r²SCAN+U run on CuS2O7 (P-1) finished: computed band gap = 2.53 eV
r²SCAN+U+rVV10 run on Rb₂KVI₆ (R-3) finished: Curie temperature = 3.7 K, mean field temperature = 5.1 K, Curie Weiss temperature = 5.1 K, magnon bandwidth = 2.4 meV
r2SCAN meta-GGA run on Ag₇S₅ (C2/m) finished: interband ε2 (3 eV) = 2.5, interband ε2 (5 eV) = 7.1
r2SCAN meta-GGA run on TiIrO₄ (Pc) finished: elastic constant (C46) = -37.0 GPa
r²SCAN+rVV10 run on C₂₂H₃₀CdCl₂N₁₀O₆S₂ (P-1) finished: hole mass (at 22° from [1−11]) = 1.9 m_e, hole mass (at 19° from [011]) = 7.3 m_e
r²SCAN+rVV10 run on Cs₃CuTeS₉ (Cmce) finished: distance to the next valence band = 0.00 eV
HSE06 hybrid DFT run on FeRuP₄ (P2/m) finished: computed least direct gap = 1.72 eV, computed band gap with spin-orbit coupling = 1.14 eV
r2SCAN meta-GGA run on LaPdCuAu (R3m) finished: field gradient Vzz (La) = -7.96 ×10²¹ V/m², field gradient's asymmetry (La) = 0.00, quadrupole coupling size (La) = 39.7 MHz, highest NQR line (La) = 8.50 MHz, field gradient Vzz (Pd) = 8.44 ×10²¹ V/m², field gradient's asymmetry (Pd) = 0.00